Calculated properties

nitrogen outdiffusion at the rhodium (111) surface, weakest-bound N_ads of 3 per cell (5.3 atoms nm⁻²), starting 2.15–4.3 Å below the surface and ending in the first 2.15 Å below it, both at minimum-energy sites, coadsorbates staying on the surface by r²SCAN+rVV10 on rescaled rev-vdW-DF2 geometries (remark: not checked against measurements; the slab may have a lower magnetic state) -> effective barrier for the overall process, ZPE not included 1.63 eV
InF$_{3}$(01$\bar{1}$2), ligand transfer F* + Hhfac → hfac* + HF, which hands hfac to a top In atom (originally bonded to 6 F), lateral cell area of 1.17 nm² by ωB97M-V//r²SCAN+rVV10 (remark: r2SCAN+rVV10 missed its lab check on barriers; the product has a lower form) -> maximum energy climb along the path through desorption, from any state to a later one 1.26 eV
α-cristobalite SiO$_{2}$(101) with a single-silanol density of 4.9 nm⁻², reaction O-SiHMe2* + H → O-SiMe2* + H2 (hydrogen abstraction by a radical; following O-H* + SiH2Me2 → O-SiHMe2* + H2; the grafted Si is bonded to one O of the surface), periodic cell with a 1.63 nm² cross section by HSE06-D3(BJ)//r²SCAN+rVV10 with a CCSD(T) cluster correction (remark: not checked against measurements; no saddle was found) -> largest energy rise from any state to any later state along the reaction coordinate, including product desorption 0.04 eV
Cl-covered Mo(110) (3.6 Cl atoms per nm² on the terrace), etch step *MoO2 + *Cl → MoO2Cl(g) (the Mo is an adatom, and takes Cl from the terrace), lateral cell area of 1.12 nm² by r²SCAN+rVV10 (remark: not checked against measurements; a higher saddle may lie on the way; the open-shell product is less sure) -> maximum energy climb along the path through desorption, from any state to a later one 6.22 eV